DFT results

1. C (Fd-3m, No. 227): DFT (LDA) energy relative to the P63/mmc structure -18.54 meV/atom